First-principles data

Within r²SCAN, Ba1 Rh1 Si1 Sr1 (space group No. 160) is found to have a density of 4.388 g cm⁻³, a ⟨d_NN⟩ of 2.846 Å, a lattice parameter a of 4.226 Å, a c-axis length of 26.12 Å and a ⟨d_NN⟩ (Si site, 3-fold coordination) of 2.441 Å. Within SevenNet-0 (machine-learned potential), Co1 Fe3 Pt2 (space group No. 12) is found to have a B_0 of 110 GPa. Cd3 S2 Te2 Zn1 (space group No. 6) was studied in MACE-MPA-0 (machine-learned potential), where its B_0 equals 43 GPa. As2 Ni1 Ru1 Ti2 (space group No. 122) was studied in BLYP, where its CBM effective mass equals 1.13 m_e.